{"formula": "monoclinic HfO2", "sg": "P2_1/c, No. 14", "case": "W-for-Hf substitution neighboring a Si-for-Hf substitution, charge -1, spin 1/2, about C1 symmetry, nucleus: O with 1 Si at 1.67 Å and 2 Hf at 2.11 to 2.19 Å, 4.89 Å from the atom with the most spin", "xc": "r2SCAN on HSE06 geometries", "remark": "may be spin-contaminated", "¹⁷O nuclear quadrupole coupling e²Qq/h [MHz]": -3.20, "Voronoi spin population of the atom [electrons]": -0.050}
{"formula": "corundum (Al2O3)", "case": "Pd-for-Al substitution, charge 0, spin 1/2, about C1 symmetry, nucleus: O with 4 Al at 1.83 to 2.01 Å, 4.24 Å from the atom with the most spin", "xc": "r2SCAN on HSE06 geometries", "¹⁷O nuclear quadrupole coupling e²Qq/h [MHz]": 2.07, "Voronoi spin population of the atom [electrons]": 0.008}